Simulation summary

[RPBE//r²SCAN+rVV10] otherwise clean GaAs(001)-c(4×4)β, reaction C2H5* → H* + C2H4(g) (β-hydride elimination; the group's β H atom goes to a surface As atom that is bonded to its site) at the two atoms of one dimer (As-C2H5 and bare As), the dimer is the middle one of its block, 1.28 nm² cell (remark: not checked against measurements; a higher saddle may lie on the way; a lower path may exist; the saddle covers only part of the step): activation barrier = 1.66 eV
[ωB97M-V/SMD//B3LYP-D4] Si(NH2)3-NHSiH3 + HCl reaction in water (Si–N bond breaking, silicon nitride cluster model), 3 further explicit waters, etchant at 1 mol/L, its parts already together, associative path (remark: this method missed its lab check): electronic energy of the reactant complex relative to the separated reactants = -92.5 kJ/mol, electronic energy of the first transition state relative to the separated reactants (Si-Cl forms) = -33.9 kJ/mol, electronic energy of the intermediate relative to the separated reactants (adduct) = -42.4 kJ/mol, electronic energy of the second transition state relative to the separated reactants (Si-N breaks) = -22.5 kJ/mol, electronic energy of the product complex relative to the separated reactants = -103.9 kJ/mol